At the r2SCAN meta-GGA level, PtCd (space group Pmma, #51) shows a volume of 17 Å³/atom.

At the r2SCAN meta-GGA level, RhSiSe (space group P2<sub>1</sub>/c, #14) shows a volume of 17 Å³/atom.

According to r2SCAN meta-GGA, Pd2IrTe3 (space group Pnma) has a volume of 21 Å³/atom.

At the r2SCAN meta-GGA level, La<sub>7</sub>Ni<sub>17</sub> (space group I-42m, #121) shows a volume of 16 Å³/atom.